Calculated properties

Task: estimate the r2SCAN+rVV10 with HSE06 band edges result for Rh(001)/ThO2(111).
Answer: φ_Bn 2.91 eV

Q: What does r2SCAN with HSE06 band edges give for Ca on diamond(001) (remark: this method failed its lab check)?
A: The φ_Bn is 4.02 eV and the φ_Bp is 1.27 eV.

Q: What does r2SCAN with hybrid band edges give for the SrO/GaAs interface (remark: a learned potential made the glass; this method failed its lab check)?
A: The CBO (SrO minus GaAs) is 1.093 eV and the VBO (barrier for holes from GaAs into SrO) is 1.801 eV.

Q: What does DFT (r2SCAN) give for Ni-for-Mo substitution at the MoSi2/Si interface, MoSi2(110) ∥ Si(001) (1.12 x 10^14 cm^-2) (remark: another sort of site lies lower; an idealized interface; this method failed its lab check)?
A: The barrier height for electrons (Φ_B,n) is 0.69 eV and the Schottky barrier height to p-type material, φ_Bp is 0.09 eV.

Q: What does r2SCAN with HSE06 band edges give for ZrGe2 on 6H-SiC(0001) (remark: this method failed its lab check)?
A: The φ_Bn is 1.11 eV and the φ_Bp is 1.80 eV.

Q: What does r2SCAN with HSE06 band edges give for PtSn2 on Si(110) (remark: this method failed its lab check)?
A: The φ_Bn is 0.61 eV and the φ_Bp is 0.51 eV.

Task: estimate the r2SCAN+rVV10 with HSE06 band edges result for Cr(100) deposited on KO(010) (remark: this method failed a lab check: a barrier's change between two metals on one substrate).
Answer: φ_Bn 1.44 eV and φ_Bp 2.79 eV

Task: estimate the r2SCAN+rVV10 with HSE06 band edges result for cubic TaN(100) deposited on SrHBr(001) (remark: this method failed a lab check: a barrier's change between two metals on one substrate).
Answer: φ_Bn 0.71 eV and φ_Bp 4.07 eV

Task: estimate the r2SCAN+rVV10 with HSE06 band edges result for TiRu(110) deposited on CuAlTe2(110) (remark: this method failed a lab check: a barrier's change between two metals on one substrate).
Answer: φ_Bn 1.13 eV and φ_Bp 0.98 eV

Q: What does DFT (r2SCAN) give for Se-doped NiGe(212)/Ge(001) interface (Se on Ge site) (1.55 x 10^14 cm^-2) (remark: the Fermi level reaches a band edge; an idealized interface; this method failed its lab check)?
A: The barrier height for electrons (Φ_B,n) is 0.16 eV and the Schottky barrier height to p-type material, φ_Bp is 0.20 eV.

Q: What does r2SCAN with HSE06 band edges give for Pt3Sn on Ge(001) (remark: this method failed its lab check)?
A: The φ_Bn is 0.73 eV and the φ_Bp is -0.07 eV.

Task: estimate the r2SCAN with HSE06 band edges result for CaSi on Cd2SeTe(110) (remark: this method failed a lab check: a barrier's change between two contacts on one III–V crystal; this method failed a lab check: a barrier's change between two nitrides or other such compounds on Si or Ge).
Answer: φ_Bn -0.61 eV and φ_Bp 1.71 eV

Q: What does r2SCAN+rVV10 with HSE06 band edges give for AuSn(10-10) deposited on ZnAl2O4(100) (remark: this method failed a lab check: a barrier's change between two metals on one substrate)?
A: The φ_Bn is 2.21 eV and the φ_Bp is 3.83 eV.

Task: estimate the DFT (r2SCAN) result for B in place of Si at the interface of NiSi(101) on Si(111) (1.95×10¹⁴ per cm²) (remark: the Fermi level reaches a band edge; an idealized interface; this method failed its lab check).
Answer: barrier height for electrons (Φ_B,n) 0.77 eV and Schottky barrier height to p-type material, φ_Bp 0.01 eV

Task: estimate the r2SCAN with HSE06 band edges result for HfGe2 on GaSb(110) (remark: this method failed a lab check: a barrier's change between two contacts on one III–V crystal; this method failed a lab check: a barrier's change between two nitrides or other such compounds on Si or Ge).
Answer: φ_Bn 0.36 eV and φ_Bp 0.17 eV

Q: What does r2SCAN with HSE06 band edges give for VB on c-BN(001) (remark: this method failed its lab check)?
A: The φ_Bn is 2.85 eV and the φ_Bp is 2.93 eV.